Calculated properties

Crystal; System; Functional; Remark; Median energy of its other sites above the most stable [eV]
one additional B atom incorporated in an amorphous Ti42Si8N50 matrix; mean across supercells; r²SCAN on a learned potential's geometries; "a learned potential made the glass; too high, as those sites weren't relaxed in DFT"; 2.83
an extra H atom in amorphous Ta4N; mean over cells; r²SCAN on a learned potential's geometries; "a learned potential made the glass; too high, as those sites weren't relaxed in DFT"; 0.49